Eu6Pb2NF [Fm-3m, No. 225]; r2SCAN; density ρ 8.56 g/cm³; energy relative to competing phases -18 meV/atom; atomisation energy per atom 3.80 eV atom⁻¹; Fermi-level density of states 0.31 per eV per atom
PtRuO4 [Cmmm, No. 65]; r2SCAN; density ρ 9.30 g/cm³; atomisation energy per atom 4.81 eV atom⁻¹; Fermi-level density of states 0.056 per eV per atom
KLaNbMoO6 [C2/m, No. 12]; r2SCAN; density ρ 5.90 g/cm³; energy relative to competing phases 30 meV/atom; atomisation energy per atom 6.21 eV atom⁻¹
Ni3O3(OH) [Imma, No. 74]; r2SCAN+U; density ρ 5.64 g/cm³; energy relative to competing phases 25 meV/atom
FeOsO4 [Pnc2, No. 30]; r2SCAN+U; density ρ 8.18 g/cm³
Pb4MnO5 [P2_1/m, No. 11]; r2SCAN+U; density ρ 8.19 g/cm³
Heusler DyPd2Sn; PBE; density ρ 10.47 g/cm³; energy relative to competing phases -19 meV/atom; Fermi-level density of states 0.51 per eV per atom
Cs3Cr2F12 [R3m]; r2SCAN+U; density ρ 3.53 g/cm³; energy relative to competing phases 16 meV/atom; Fermi-level density of states 0.52 per eV per atom